First-principles data

At the r2SCAN+rVV10 level, Na2CuAuTe2 (#187) shows a reflectance at 450 nm of 31 %, a reflectance at 550 nm of 27 %, a reflectance at 633 nm of 26 % and a reflectance at 650 nm of 26 %.
According to r2SCAN, Pd5Sn2 (#72) has a reflectance at 450 nm of 51 %, a reflectance at 550 nm of 57 %, a reflectance at 633 nm of 58 % and a reflectance at 650 nm of 59 %.
According to r2SCAN+U, Bi2CoMnO6 (#15) has a total magnetic moment per atom of 0.60 μB per atom.
At the r2SCAN level, LaPdSn2 (#63) shows a (ρλ)_max (worst transport axis) of 32.7 ×10⁻¹⁶ Ω m².